First-principles data

DFT-PBEsol run on Cr₅MnRh₆ in Cmmm, (010) facet, 11.3 Å slab (remark: not the ground state; doubtful) finished: workfunction = 4.79 eV
HISS run on Pd₄NiIn₅ in P4/mmm, (101) facet, 12.6 Å slab finished: workfunction = 4.45 eV
DFT-PBEsol run on Ta2Ir2AlSb in I-42d, (110) surface, 4.3 Å film finished: workfunction = 4.46 eV
DFT-r2SCAN run on Ta₂WTiC₄, (100)-oriented film, ~9 Å thick finished: workfunction = 3.64 eV
DFT-HSE06 run on Au5Sn4 in I4/m, (001) surface, 8.1 Å film finished: workfunction = 4.47 eV
HSE12s+SOC run on LaSc₂Al₃ in P4/mmm, (110) facet, 12.2 Å slab finished: workfunction = 3.46 eV
MGGAC run on CaMgAu₂ in R3̄m, (112̄0) facet, 9.3 Å slab finished: workfunction = 3.72 eV
DFT-r2SCAN run on RuPt4Pd in P4/mmm, (110) surface, 3.9 Å film finished: workfunction = 5.57 eV
DFT-r2SCAN run on Ba₃CaMg in Cmcm, (001) facet, 9.3 Å slab finished: workfunction = 2.49 eV
DFT-HSE06 run on Fe₂CoGe in F4̄3m, (110) facet, 6.0 Å slab finished: workfunction = 4.56 eV
rev-vdW-DF2 run on BaSr2Ga2Si2, (010) film, about 12 Å thick (on the ordered crystal's own axes) finished: workfunction = 3.49 eV
DFT-PBEsol run on CsCl-type LaTl in Pm3̄m, (110) facet, 11.1 Å slab finished: workfunction = 2.99 eV
vdW-DF3-opt1 run on TiMo₁₁ in Cmmm, (010) facet, 19.9 Å slab finished: workfunction = 4.81 eV
LDA+SOC run on Pt₃Zn₂, (0001)-oriented film, approx. thickness: 11 Å, orientation: {111} (parent cubic basis), substitution: Rh for outermost Pt finished: workfunction = 5.49 eV
DFT-PBEsol run on Sc₂FeCo₃ in P6₃/mmc, (101̄0) facet, 12.6 Å slab finished: workfunction = 3.45 eV
optB88-vdW run on Hf₂ZrCN₂ in Immm, (001) facet, 9.7 Å slab finished: workfunction = 3.25 eV